Crystal; Case; Method; Remark; Mean reaction energy per molecule [eV]; Reaction energy of putting back the most weakly held molecule [eV]
amorphous HfO2 with 6.7 OH/nm²; full inhibitor layer of hexamethyldisilazane (bound by SiMe3(NHSiMe3) + H* → SiC3H9* + SiC3H11N), 1.19 nm² supercell, coverage of 2.5 molecules/nm²; HSE06-D3(BJ)//r²SCAN+rVV10; "r2SCAN+rVV10 missed its lab check on layers' densities and losses; one patch of a glass that a learned potential made; this layer may not form"; -0.84; -0.71
W (110), bare; full inhibitor layer of methoxytrimethylsilane (bound by SiMe3(OMe) → SiC4H11O* + ½ H2), 1.48 nm² supercell, coverage of 2.7 molecules/nm²; optB88-vdW//r²SCAN+rVV10; "r2SCAN+rVV10 missed its lab check on layers' densities and losses; a molecule has in effect broken"; -1.06; -1.00
amorphous Al2O3 with 7.2 OH per nm²; full inhibitor layer of methoxytrimethylsilane (bound by SiMe3(OMe) + H* → SiC3H9* + CH4O), 1.11 nm² cell, 2.7 molecules per nm²; HSE06-D3(BJ)//r²SCAN+rVV10; "r2SCAN+rVV10 missed its lab check on layers' densities and losses; one patch of a glass that a learned potential made; sensitive to the site; the slab has a lower form; this layer may not form"; -0.65; -0.66
bare TiN(100); full inhibitor layer of butyl(dimethylamino)dimethylsilane (bound by SiMe2(nBu)(NMe2) → SiC8H20N* + ½ H2), 1.78 nm² cell, 1.7 molecules per nm²; r²SCAN+rVV10; "this method missed its lab check on layers' densities and losses; this layer may not form"; -1.23; -1.05
bare Mo(110); full inhibitor layer of 1-hexyne (bound by BuCCH → C6H9* + ½ H2), 1.54 nm² cell, 5.9 molecules per nm²; rev-vdW-DF2//r²SCAN+rVV10; r2SCAN+rVV10 missed its lab check on layers' densities and losses; -3.07; -1.98
bare Cu(100); full inhibitor layer of aniline (bound by aniline → C6H6N* + ½ H2), 1.01 nm² cell, 3.9 molecules per nm²; RPBE//r²SCAN+rVV10; r2SCAN+rVV10 missed its lab check on layers' densities and losses; 0.81; 0.67
amorphous Si3N4 with 4.3 NH2 and 4.3 NH per nm²; full inhibitor layer of acetic acid (bound by AcOH + NH2* → C2H3O2* + NH3), 1.16 nm² cell, 4.3 molecules per nm²; HSE06-D3(BJ)//r²SCAN+rVV10; "r2SCAN+rVV10 missed its lab check on layers' densities and losses; one patch of a glass that a learned potential made; the slab has a lower form"; -0.51; -0.37
amorphous MoO3 with 4.1 OH/nm² (model of the native oxide on Mo); full inhibitor layer of ethanol (bound by EtOH + OH* → C2H5O* + H2O), 1.46 nm² supercell, coverage of 3.4 molecules/nm²; ωB97M-V//r²SCAN+rVV10; "r2SCAN+rVV10 missed its lab check on layers' densities and losses; one patch of a glass that a learned potential made"; -0.09; -0.08
amorphous Ta2O5 with 4.7 OH per nm²; full inhibitor layer of trimethoxy(propyl)silane (bound by Si(nPr)(OMe)3 + H* → SiC5H13O2* + CH4O), 1.27 nm² cell, 1.6 molecules per nm²; ωB97M-V//r²SCAN+rVV10; "r2SCAN+rVV10 missed its lab check on layers' densities and losses; one patch of a glass that a learned potential made; the slab has a lower form"; -1.23; -1.11
Si(100)-(2×1) with H-Si-Si-H surface dimers (one H per dimer atom); full inhibitor layer of acetic acid (bound by AcOH + H* → C2H3O2* + H2), 1.18 nm² supercell, coverage of 6.8 molecules/nm²; r²SCAN+rVV10; "this method missed its lab check on layers' densities and losses; this layer may not form"; -0.75; -0.79
amorphous SiO2 with 4.1 OH per nm²; full inhibitor layer of phenol (bound by phenol + OH* → C6H5O* + H2O), 1.45 nm² cell, 4.1 molecules per nm²; ωB97M-V//r²SCAN+rVV10; "r2SCAN+rVV10 missed its lab check on layers' densities and losses; one patch of a glass that a learned potential made; the slab has a lower form; this layer may not form"; -0.21; 0.05
bare Co(0001); full inhibitor layer of butanethiol (bound by BuSH → C4H9S* + ½ H2), 1.47 nm² cell, 6.1 molecules per nm²; RPBE//r²SCAN+rVV10; r2SCAN+rVV10 missed its lab check on layers' densities and losses; -0.39; 0.24
hydroxylated ZrO2(-111) in the monoclinic phase, with 4.5 bridging OH/nm²; full inhibitor layer of trimethoxy(propyl)silane (bound by Si(nPr)(OMe)3 + H* → SiC5H13O2* + CH4O), 1.33 nm² supercell, coverage of 2.3 molecules/nm²; rev-vdW-DF2//r²SCAN+rVV10; "r2SCAN+rVV10 missed its lab check on layers' densities and losses; sensitive to the site"; -1.55; -1.65